orthorhombic CoIr2W (No. 38), point defect W_Ir^0 (site 3 of 3), 32-atom cell, from the pure elements by SevenNet-0 (machine-learned potential) -> energy of formation 0.11 eV
cubic InAgYCa (No. 216), point defect Y_Ca^0, 32-atom cell, from the pure elements by PET-OMat-S (machine-learned potential) -> energy of formation -0.18 eV
MgCd2S3 (P3m1), neutral Cd vacancy (site 1 of 2), 24-atom cell, from the pure elements by r²SCAN+D4 (remark: doubtful: it includes the strain energy of another functional's geometry) -> energy of formation 4.68 eV
triclinic Ti2Zr2Se5Te3 (No. 1), point defect V_Ti^0, 36-atom cell, from the pure elements by HSE06+D3(BJ) (remark: doubtful: it includes the strain energy of another functional's geometry) -> energy of formation 5.47 eV